## Co4AsP3S4 [#8]
evGW@r2SCAN results
remark: doubtful
calculated VBM–CBM gap: 1.4 eV

## CsRbAuP [#40]
DFT-HSE06 results
calculated VBM–CBM gap: 1.5 eV

## MgPb3S3Se [Cm], (010) surface, 10.2 Å film
PBEsol+SOC results
calculated VBM–CBM gap: 0.4 eV

## Ag5Sn [#155]
AM05 results
calculated VBM–CBM gap: 0.0 eV

## Co4In3Sn4Pb [#38]
DFT-r2SCAN results
calculated VBM–CBM gap: 0.0 eV

## Ag3ZnIn3 (0001) surface [#194], 8.9 Å thick
DFT-HSE06 results
calculated VBM–CBM gap: 0.0 eV

## BaMgAu (101) surface [#129], 7.9 Å thick
DFT-HSE06 results
calculated VBM–CBM gap: 0.0 eV

## AuInSn2 (11-20) surface [#160], 8.7 Å thick
DFT-r2SCAN results
calculated VBM–CBM gap: 0.0 eV

## K6O2Se (11-20) surface [#162], 3.4 Å thick
DFT (LDA) results
calculated VBM–CBM gap: 1.2 eV

## Ti2NbPd8 (001) surface [#12], 12.0 Å thick
DFT-HSE06 results
calculated VBM–CBM gap: 0.0 eV

## ordered Hg0.25Zn0.75S0.25Te0.75 (11-20) surface [#156], 8.5 Å thick
DFT-HSE06 results
calculated VBM–CBM gap: 2.2 eV

## HfSn2S6 [P-31m], sheet, 3 layers
DFT (LDA) results
calculated VBM–CBM gap: 0.8 eV

## MoInO4 [Cmmm], (010) surface, 13.6 Å film
HISS results
remark: doubtful: the run may have ended in a false, metastable or unconverged electronic or spin state
calculated VBM–CBM gap: 0.0 eV

## Ba2Ag (010) surface [#62], 9.5 Å thick
DFT-r2SCAN results
calculated VBM–CBM gap: 0.0 eV

## ScB4 (100) surface [#127], 10.4 Å thick
DFT-HSE06 results
calculated VBM–CBM gap: 0.0 eV

## CaMg3 (0001) surface [#194], 10.6 Å thick
r2SCAN+D4 results
calculated VBM–CBM gap: 0.0 eV

## Hf2TaSe6 [#148]
HSEsol results
calculated VBM–CBM gap: 0.0 eV

## ordered MgZr0.25Ti0.75O3 [#2]
DFT-HSE06 results
calculated VBM–CBM gap: 3.9 eV

## ordered Cd0.25Zn0.75S0.5Se0.5 (010) surface [#8], 5.9 Å thick
SOGGA results
calculated VBM–CBM gap: 1.9 eV

## Cs2AgCuO4 [#38]
DFT-HSE06 results
calculated VBM–CBM gap: 2.9 eV

## Sr4PbS5 (110) surface [#87], 20.0 Å thick
DFT-PBEsol results
calculated VBM–CBM gap: 2.2 eV

## Ir2NiGe4, (001) slab, around 11 Å in thickness, indices relative to the ordered structure's axes, outermost Ir exchanged for Pt
DFT-HSE06 results
calculated VBM–CBM gap: 0.0 eV

## Y5PdIn4 [#123]
HSEsol results
calculated VBM–CBM gap: 0.0 eV

## 3R-AgInO2
r2SCANh results
calculated VBM–CBM gap: 1.5 eV
observed: band gap 2.0 eV

## Sc4SiPS2 (100) surface [#119], 7.9 Å thick
HISS results
calculated VBM–CBM gap: 0.0 eV

## TaMn, (110) slab, thickness of about 13 Å, with substitution of the outermost Mn by Fe
DFT-r2SCAN results
calculated VBM–CBM gap: 0.0 eV

## Zr4GeC2S [P-6m2], (11-20) surface, 5.0 Å film
WC results
calculated VBM–CBM gap: 0.0 eV

## Nb5W4Mo [P4/mmm], (101) surface, 6.3 Å film
DFT-PBEsol results
calculated VBM–CBM gap: 0.0 eV

## Ag2SiAs2 (110) surface [#122], 12.0 Å thick
DFT-HSE06 results
calculated VBM–CBM gap: 1.5 eV

## Ca4Mg (001) surface [#114], 15.4 Å thick
HISS results
calculated VBM–CBM gap: 0.0 eV

## MoGe2O6 (001) surface [#15], 7.9 Å thick
DFT-HSE06 results
remark: doubtful: the run may have ended in a false, metastable or unconverged electronic or spin state
calculated VBM–CBM gap: 0.0 eV

## VCoNi2Si5 (100) surface [#44], 7.6 Å thick
vdW-DF3-opt1 results
calculated VBM–CBM gap: 0.0 eV